Simulation summary

Task: estimate the r²SCAN result for the (10-11) face of titanium manganese silicide Ti2Mn3Si (P6_3/mmc, no. 194).
Answer: specific surface energy 2.36 J m⁻²

Q: What does r²SCAN give for the intermetallic Pt3In2 (0001) surface (P6_3/mmc, no. 194)?
A: The specific surface energy is 1.05 J m⁻².

Q: What does r²SCAN give for the (021) face of lanthanum titanium nitride La2TiN3 (C2/c, no. 15)?
A: The specific surface energy is 1.07 J m⁻².

Q: What does r²SCAN give for KCoH3 (P63/mmc)?
A: The crystal density is 2.72 g cm⁻³, the decomposition energy (negative if stable) is 0 meV per atom, the cohesive energy per atom is 2.75 eV per atom and the density of states at the Fermi level is 0.06 per eV per atom.